Relaxed structures from a DFT study of an extra F atom in amorphous Ta50Si20N30

They can include metastable forms, forms that only their symmetry keeps from distorting, and reference structures, such as a clean host or a free molecule. Many lattices were held, and may come from another functional. Learned potentials proposed many of the starting structures, and made any amorphous part.

A cell of the glass with one added F atom (1 F, 33 N, 22 Si and 55 Ta atoms), relaxed in r2SCAN:
111
Lattice="11.1621 -0.0976 -0.174 -0.0972 11.5372 -0.1223 -0.1729 -0.1201 11.6231" pbc="T T T"
Ta 9.07 1.895 0.132
Ta 2.794 11.371 0.078
N 5.55 8.005 0.332
Ta 3.449 8.614 0.334
N 6.875 5.12 0.442
Ta 6.472 3.025 0.63
Ta 5.04 6.183 0.742
Si 0.241 2.666 1.03
N 9.177 0.046 1.1
Si 9.938 4.718 1.145
N 3.022 6.632 1.214
Si 1.041 9.186 1.339
Ta 0.313 0.084 1.428
F 4.751 4.144 1.413
Ta 6.998 0.22 1.654
Ta 1.546 4.907 1.651
Ta 9.095 9.597 1.722
Ta 3.831 2.247 1.801
N 2.224 1.008 1.855
Ta 10.506 7.106 2.014
Si 4.603 10.374 1.964
N 8.395 7.696 2.141
Ta 7.703 5.754 2.26
Ta 6.364 8.465 2.26
N 5.872 2.034 2.408
Si 8.66 3.144 2.376
N 5.719 6.437 2.595
N 2.743 3.682 2.775
Ta 2.192 7.508 2.927
Ta 9.562 0.78 3.16
Ta 1.179 2.385 3.409
Ta 2.69 11.411 3.399
Si 5.212 0.8 3.557
N 0.488 0.365 3.675
Si -0.027 5.001 3.748
N 9.338 10.121 3.705
Ta 0.228 9.802 3.836
Si 6.643 10.474 3.907
Ta 6.645 3.401 4.03
N 2.325 9.418 4.177
Ta 8.696 8.09 4.287
N 4.917 4.389 4.378
Ta 3.003 4.909 4.432
N 3.615 6.943 4.405
Ta 4.325 9.001 4.367
Ta 5.812 6.38 4.618
Si 0.157 7.354 4.604
Si 8.317 5.411 4.712
Ta 9.546 3.122 4.928
N 5.724 1.765 5.041
N 9.267 1.061 5.185
Si 2.796 1.479 5.457
Si 0.977 3.602 5.613
Ta 8.77 10.662 5.706
Ta 4.929 11.399 5.824
Ta 0.247 1.024 5.86
Si 6.83 8.885 6.027
N 0.08 10.51 5.984
Ta 10.621 5.683 6.12
Ta 4.694 3.287 6.227
Ta 2.393 7.432 6.183
Ta 2.37 10.449 6.272
Ta 7.311 1.659 6.427
Si 8.349 6.946 6.543
Ta 10.902 8.599 6.749
N 8.8 3.012 6.957
Ta 7.323 4.492 6.981
Si 4.758 5.855 7.052
Ta 4.635 8.76 7.309
Ta 2.367 4.685 7.423
N 8.491 0.46 7.599
Ta 10.784 3.375 7.637
N 5.675 0.781 7.685
N 0.17 1.323 8.004
Ta 2.283 1.628 7.959
Ta 6.921 10.661 8.052
N 3.783 3.168 8.152
N 2.33 11.209 8.221
Ta 10.051 11.125 8.258
Si 0.996 6.768 8.361
Si 8.779 8.828 8.351
Ta 6.757 7.17 8.502
Ta 9.695 6.319 8.686
N 0.21 9.721 8.702
Ta 8.617 2.201 8.925
Ta 5.732 2.45 9.023
N 1.244 3.488 9.048
Ta 2.126 9.264 8.956
Ta 4.261 11.284 8.964
N 9.471 4.257 9.098
Ta 3.465 6.712 9.071
N 4.995 7.975 9.248
Si 5.576 5.03 9.268
N 9.641 0.718 10.033
Ta 2.943 3.809 10.112
Ta 0.465 1.514 10.199
Ta 7.833 4.876 10.3
N 3.598 9.885 10.412
N 7.449 2.805 10.503
Ta 10.955 4.074 10.549
N 4.269 5.342 10.466
Si 8.171 7.942 10.515
Ta 10.764 9.084 10.478
Ta 5.766 9.286 10.509
Ta 8.473 10.582 10.661
Si 6.329 0.33 10.761
Si 4.098 1.681 10.936
N 0.763 11.206 10.893
Ta 1.255 6.896 11.103
N 1.623 4.895 11.244
Si 9.867 6.507 11.223

A cell of the glass after its guest was taken out (33 N, 22 Si and 55 Ta atoms), relaxed in r2SCAN:
110
Lattice="11.1621 -0.0976 -0.174 -0.0972 11.5372 -0.1223 -0.1729 -0.1201 11.6231" pbc="T T T"
Ta 9.068 1.88 0.127
Ta 2.833 11.395 0.053
N 5.506 7.919 0.339
Ta 3.447 8.591 0.34
N 6.796 5.075 0.447
Ta 6.469 3.01 0.651
Ta 4.994 6.087 0.76
Si 0.272 2.671 1.022
N 9.208 0.027 1.098
Si 9.958 4.702 1.178
N 2.98 6.636 1.222
Si 1.024 9.179 1.319
Ta 0.313 0.069 1.407
Ta 1.669 4.885 1.595
Ta 7.025 0.22 1.655
Ta 9.069 9.586 1.734
N 2.25 1.037 1.818
Ta 3.82 2.333 1.787
Ta 10.494 7.092 2.012
Si 4.628 10.366 1.95
N 8.379 7.668 2.138
Ta 7.659 5.713 2.254
Ta 6.336 8.408 2.258
N 5.847 2.049 2.402
Si 8.649 3.123 2.37
N 5.671 6.371 2.622
N 2.869 3.738 2.807
Ta 2.167 7.518 2.94
Ta 9.575 0.798 3.157
Ta 1.225 2.406 3.389
Ta 2.71 11.425 3.367
Si 5.216 0.805 3.541
N 0.498 0.386 3.637
Si 0.142 5.082 3.728
N 9.336 10.127 3.704
Ta 0.225 9.816 3.817
Si 6.64 10.449 3.891
Ta 6.622 3.424 4.022
N 2.321 9.448 4.158
Ta 8.672 8.091 4.28
N 3.596 6.963 4.424
Ta 4.311 9.012 4.361
N 4.934 4.403 4.451
Ta 3.022 4.931 4.491
Ta 5.807 6.423 4.649
Si 0.132 7.397 4.612
Si 8.298 5.416 4.717
Ta 9.547 3.139 4.917
N 5.74 1.755 5.025
N 9.27 1.08 5.177
Si 2.811 1.47 5.444
Si 0.991 3.608 5.615
Ta 8.754 10.673 5.693
Ta 0.253 1.032 5.845
Ta 4.942 11.394 5.818
Si 6.811 8.911 6.032
N 0.081 10.522 5.971
Ta 10.591 5.692 6.094
Ta 2.399 7.432 6.206
Ta 4.703 3.252 6.266
Ta 2.367 10.455 6.261
Ta 7.324 1.672 6.407
Si 8.339 6.961 6.543
Ta 10.895 8.608 6.746
N 8.812 3.03 6.939
Ta 7.314 4.503 7.007
Si 4.738 5.846 7.063
Ta 4.623 8.755 7.323
Ta 2.369 4.668 7.455
N 8.478 0.471 7.587
Ta 10.793 3.393 7.639
N 5.649 0.813 7.669
Ta 2.256 1.633 7.946
N 0.142 1.331 7.988
Ta 6.906 10.674 8.064
N 3.768 3.147 8.19
Ta 10.028 11.119 8.25
N 2.347 11.219 8.212
Si 0.978 6.771 8.356
Si 8.762 8.832 8.362
Ta 6.754 7.163 8.509
Ta 9.686 6.318 8.691
N 0.218 9.745 8.694
Ta 8.637 2.21 8.905
Ta 5.776 2.438 9.038
Ta 2.123 9.271 8.961
Ta 4.271 11.28 8.975
N 1.258 3.466 9.07
N 9.465 4.259 9.093
Ta 3.435 6.695 9.102
Si 5.569 5.018 9.269
N 4.985 7.956 9.25
N 9.635 0.718 10.027
Ta 0.452 1.52 10.175
Ta 2.956 3.747 10.195
Ta 7.818 4.86 10.309
Ta 10.748 9.079 10.448
N 3.599 9.874 10.42
N 7.463 2.796 10.485
N 4.261 5.33 10.453
Si 8.147 7.934 10.531
Ta 5.757 9.253 10.54
Ta 10.951 4.09 10.554
Ta 8.481 10.565 10.662
Si 6.363 0.3 10.754
N 0.808 11.238 10.895
Si 4.214 1.663 10.962
Ta 1.199 6.924 11.116
N 1.61 4.945 11.166
Si 9.818 6.488 11.233

A cell of the glass after its guest was taken out (33 N, 22 Si and 55 Ta atoms), relaxed in r2SCAN:
110
Lattice="11.1621 -0.0976 -0.174 -0.0972 11.5372 -0.1223 -0.1729 -0.1201 11.6231" pbc="T T T"
Ta 2.729 11.325 0.037
Ta 9.001 1.882 0.086
N 5.417 7.932 0.334
Ta 6.264 3.111 0.438
N 6.888 5.206 0.404
Ta 3.395 8.582 0.36
N 4.347 4.108 0.554
Ta 4.996 6.004 0.796
N 9.171 0.03 1.09
Si 0.101 2.676 1.126
Si 9.844 4.735 1.106
N 2.905 6.636 1.249
Si 0.92 9.158 1.365
Ta 0.292 0.092 1.454
Ta 6.994 0.343 1.594
Ta 3.751 2.409 1.601
Ta 1.473 4.98 1.682
Ta 9.082 9.603 1.714
N 2.215 1.053 1.799
Si 4.623 10.417 1.893
Ta 10.416 7.069 2.078
N 8.332 7.702 2.129
Ta 6.322 8.401 2.205
N 5.724 2.147 2.266
Si 8.484 3.122 2.287
Ta 7.676 5.698 2.284
N 5.644 6.373 2.585
N 2.75 3.767 2.752
Ta 2.143 7.542 2.953
Ta 9.564 0.936 3.087
Ta 2.718 11.455 3.341
Ta 1.212 2.426 3.402
Si 5.201 0.884 3.46
N 0.489 0.4 3.652
N 9.314 10.165 3.665
Si 0.155 5.131 3.846
Si 6.655 10.457 3.804
Ta 0.208 9.855 3.866
Ta 6.645 3.473 4.042
N 2.317 9.489 4.129
Ta 8.652 8.108 4.289
Ta 4.311 9.043 4.289
N 4.913 4.402 4.408
N 3.579 6.969 4.383
Ta 2.995 4.923 4.462
Ta 5.788 6.437 4.619
Si 8.315 5.458 4.749
Si 0.124 7.434 4.658
Ta 9.561 3.186 4.937
N 5.807 1.753 4.96
N 9.301 1.109 5.145
Si 2.839 1.478 5.454
Si 1.014 3.607 5.648
Ta 8.797 10.688 5.664
Ta 0.269 1.052 5.844
Ta 4.998 11.391 5.76
Si 6.853 8.942 5.997
N 0.082 10.542 5.975
Ta 10.627 5.707 6.143
Ta 4.725 3.257 6.221
Ta 2.46 7.42 6.204
Ta 2.413 10.47 6.214
Ta 7.363 1.684 6.391
Si 8.368 6.979 6.582
Ta 10.9 8.627 6.762
N 8.86 3.055 6.936
Ta 7.312 4.514 7.001
Si 4.766 5.896 6.989
Ta 4.665 8.756 7.231
Ta 2.426 4.655 7.473
N 8.531 0.466 7.567
N 5.686 0.799 7.622
Ta 10.886 3.363 7.689
N 0.191 1.326 7.996
Ta 2.323 1.624 8.016
Ta 6.946 10.686 8.035
N 3.826 3.138 8.129
N 2.335 11.171 8.157
Si 1.059 6.754 8.317
Ta 10.072 11.136 8.294
Si 8.788 8.836 8.422
Ta 6.772 7.136 8.547
Ta 9.757 6.332 8.717
N 0.26 9.74 8.685
Ta 8.653 2.237 8.892
Ta 2.165 9.243 8.89
Ta 4.278 11.233 8.898
Ta 5.72 2.415 8.995
N 1.395 3.46 9.099
N 9.503 4.275 9.082
Ta 3.587 6.7 9.104
Si 5.526 4.999 9.162
N 5.078 8.089 9.206
N 9.642 0.744 10.028
Ta 0.519 1.524 10.213
Ta 3.242 4.005 10.19
Ta 7.849 4.908 10.287
N 7.426 2.837 10.434
N 3.568 9.861 10.39
Ta 10.803 9.058 10.453
Ta 10.925 4.029 10.584
Si 8.205 7.906 10.563
Ta 5.696 9.305 10.646
Ta 8.461 10.572 10.628
Si 6.309 0.325 10.703
Si 3.936 1.569 10.734
N 0.677 11.194 10.901
Ta 1.417 6.717 10.952
Si 10 6.523 11.24
N 1.619 4.723 11.303

A cell of the glass after its guest was taken out (33 N, 22 Si and 55 Ta atoms), relaxed in r2SCAN:
110
Lattice="11.1621 -0.0976 -0.174 -0.0972 11.5372 -0.1223 -0.1729 -0.1201 11.6231" pbc="T T T"
Ta 2.782 11.403 0.029
Ta 9.107 1.911 0.135
N 5.513 7.915 0.347
N 6.801 5.085 0.447
Ta 3.455 8.6 0.397
Ta 6.493 3.025 0.638
Ta 4.98 6.075 0.762
Si 0.358 2.747 0.928
N 9.183 0.066 1.071
Si 10.023 4.707 1.159
N 2.978 6.671 1.293
Ta 0.301 0.145 1.431
Si 1.062 9.263 1.38
Ta 1.829 4.873 1.507
Ta 6.999 0.245 1.659
Ta 3.825 2.349 1.722
Ta 9.048 9.626 1.727
N 2.257 1.048 1.818
Ta 10.518 7.137 1.973
Si 4.622 10.398 1.969
N 8.383 7.701 2.111
Ta 7.672 5.752 2.203
Ta 6.317 8.421 2.271
N 5.841 2.081 2.407
Si 8.666 3.157 2.357
N 5.69 6.366 2.631
N 2.917 3.709 2.837
Ta 2.141 7.541 2.993
Ta 9.527 0.783 3.15
Ta 1.228 2.427 3.343
Ta 2.704 11.444 3.379
Si 5.206 0.83 3.549
N 0.499 0.432 3.666
Si 0.282 5.189 3.663
N 9.32 10.139 3.705
Ta 0.208 9.863 3.821
Si 6.625 10.461 3.9
Ta 6.638 3.425 4.03
Ta 8.647 8.105 4.25
N 2.303 9.473 4.183
N 3.587 6.949 4.447
Ta 4.295 9.014 4.379
N 4.955 4.413 4.478
Ta 3.032 4.905 4.5
Si 0.11 7.447 4.615
Si 8.279 5.414 4.682
Ta 5.801 6.438 4.658
Ta 9.533 3.137 4.914
N 5.725 1.76 5.043
N 9.275 1.077 5.185
Si 2.807 1.501 5.457
Si 0.965 3.63 5.584
Ta 8.749 10.66 5.697
Ta 0.249 1.036 5.822
Ta 4.919 11.392 5.839
Ta 10.524 5.683 6.027
Si 6.769 8.904 6.034
N 0.035 10.529 6.027
Ta 2.409 7.392 6.234
Ta 4.719 3.251 6.283
Ta 2.342 10.437 6.256
Ta 7.337 1.652 6.39
Si 8.305 6.963 6.512
Ta 10.857 8.573 6.75
N 8.823 3.025 6.934
Ta 7.323 4.497 6.984
Si 4.674 5.858 7.118
Ta 4.581 8.694 7.361
Ta 2.378 4.606 7.482
N 8.483 0.434 7.586
Ta 10.822 3.389 7.635
N 5.653 0.78 7.682
N 0.148 1.34 7.973
Ta 2.279 1.571 7.965
Ta 6.895 10.643 8.066
N 3.785 3.1 8.214
N 2.275 11.142 8.235
Ta 10.075 11.123 8.204
Si 0.921 6.697 8.314
Si 8.762 8.832 8.345
Ta 6.745 7.181 8.488
Ta 9.636 6.307 8.66
N 0.168 9.652 8.729
Ta 8.639 2.212 8.882
Ta 5.811 2.406 9.023
Ta 2.086 9.22 8.961
Ta 4.237 11.232 8.961
N 1.283 3.389 9.12
N 9.514 4.225 9.105
Si 5.619 5.003 9.236
N 4.874 7.819 9.242
Ta 3.274 6.545 9.349
N 9.632 0.739 10.002
Ta 0.447 1.531 10.188
Ta 3.018 3.66 10.229
Ta 7.862 4.845 10.31
N 3.551 9.848 10.434
N 7.49 2.788 10.482
N 4.373 5.239 10.478
Si 8.112 7.978 10.513
Ta 5.712 9.175 10.458
Ta 10.743 9.178 10.529
Ta 8.479 10.589 10.647
Si 6.362 0.22 10.717
Ta -0.075 4.349 10.662
N 0.723 11.213 10.88
Si 4.324 1.566 10.973
N 1.811 5.134 10.961
Si 9.759 6.524 11.203
Ta 1.146 7.009 11.299
